With LDA, we obtain for Mg2SiGeO6 (R3) (remark: doubtful: it includes the strain energy of another functional's geometry) a formation energy referenced to the R-3 phases of MgGeO3 and MgSiO3 of 5.664 meV/atom.